## Hg2SnS2Te [#156]
PBEsol results
V/N: 23 A^3/atom